{"formula": "Hf0.5Zr0.5O2 in the orthorhombic Pbcn structure with 6.25% Ce substitution on the cation sublattice", "case": "lattice-matched to the polar phase's (111) plane under +3% biaxial strain, own minimum-energy orientation, cation disorder from a single Hf15Zr15Ce2O64 SQS", "xc": "r2SCAN+rVV10", "V per cation [Å^3]": 36.98, "σin-plane, mean (+ tensile, − compressive) [GPa]": 4.2}
{"formula": "antipolar orthorhombic (Pbca) Hf0.5Zr0.5O2 with La on 12.5% of the cation sites, Ge on 6.25% of the cation sites and compensating vacancies on 3.12% of the O sites", "case": "stress-free, one quasi-random Hf13Zr13La4Ge2O62 cell", "xc": "r2SCAN+rVV10", "V per cation [Å^3]": 34.45}
{"formula": "wurtzite Al0.75Sc0.25N with Ca on 6.25% of the cation sites and compensating vacancies on 2.08% of the N sites", "case": "stress-free, one Al33Sc12Ca3N47 SQS, homogeneous ferroelectric reversal along the path through the layered-hexagonal nonpolar reference", "xc": "r2SCAN+rVV10", "VTS per cation [Å^3]": 22.17, "c/a ratio at the transition state": 1.281, "computed band gap (at the transition state) [eV]": 1.7}
{"formula": "In-substituted AlN in the rocksalt structure (In cation-site fraction 8.33%)", "case": "zero pressure, one Al44In4N48 SQS", "xc": "r2SCAN+rVV10", "V per cation [Å^3]": 17.22}